Computed values

| formula | space group | case | method | density of states N(E) averaged over approximately EF ± 0.2 eV [states/eV per atom] | spin polarisation near the Fermi level [%] | max. atomic spin moment ms [μB] |
|---|---|---|---|---|---|---|
| CoNiCu4 | Cm, monoclinic | (0 1 0) face, 4.9 Å slab | HSE06 | 0.277 | -2.33 | 1.990 |